First-principles data

Ni3Sn [P63/mmc], Zn substituting for Sn, 1 in 6
functional: DFT-LDA
remark: doubtful: the average over energy may be far from the value at the Fermi level itself, and can even change the other way
density of states within about 0.4 eV of the Fermi level: 1.014 states/eV per atom

CoPd [P-6m2, no. 187], substitutional Al on the Co site (AlCo) (next to 9 Co and 3 Pd), 25% Al substitution
functional: DFT (PBEsol)
density of states within about 0.4 eV of the Fermi level: 0.975 states/eV per atom
spin polarisation near the Fermi level: -52.94 %
net spin moment of the cell: 5.968 μB
largest spin moment on one atom: 2.045 μB

Ta7Mo [Pmmm, no. 47]
functional: r2SCAN+SOC
density of states within about 0.4 eV of the Fermi level: 1.133 states/eV per atom

YScSn [P4/nmm]
functional: DFT (PBEsol)
density of states within about 0.4 eV of the Fermi level: 1.112 states/eV per atom

WIr2Co [Amm2], In substituting for Ir (site 3 of 3), 1 in 16
functional: DFT (PBEsol)
density of states within about 0.4 eV of the Fermi level: 0.693 states/eV per atom
spin polarisation near the Fermi level: 2.33 %
largest spin moment on one atom: 0.869 μB

Ti2Mo2SeTe7 [P3m1, no. 156], substitutional P on the Te site (PTe) (site 2 of 7), 1 out of 21
functional: rVV10
density of states within about 0.4 eV of the Fermi level: 0.426 states/eV per atom

PtCuAl2 [Fm-3m, no. 225], neutral vacancy on the Pt sublattice (VPt), 32-atom supercell
functional: DFT-LDA
density of states within about 0.4 eV of the Fermi level: 0.235 states/eV per atom

Hf5Ge3 [P63/mcm, no. 193], substitutional vanadium on the Ge site, 1 out of 12
functional: r2SCAN+SOC
density of states within about 0.4 eV of the Fermi level: 0.544 states/eV per atom

Ti2CO [I41/amd], N substituting for C, 1 in 8
functional: DFT (PBEsol)
density of states within about 0.4 eV of the Fermi level: 0.389 states/eV per atom

anti-CdI2-type Ta2C, substitutional Au on the Ta site (AuTa), 1 out of 18
functional: r2SCAN meta-GGA
density of states within about 0.4 eV of the Fermi level: 0.263 states/eV per atom

Rh2Pt [P-3m1, no. 164]
functional: r2SCAN meta-GGA
density of states within about 0.4 eV of the Fermi level: 1.487 states/eV per atom

Ru3Ir2 [P-6m2, no. 187], substitutional Au on the Ir site (AuIr) (site 1 of 2), 6.25% Au substitution
functional: r2SCAN+D3(BJ)+SOC
density of states within about 0.4 eV of the Fermi level: 0.875 states/eV per atom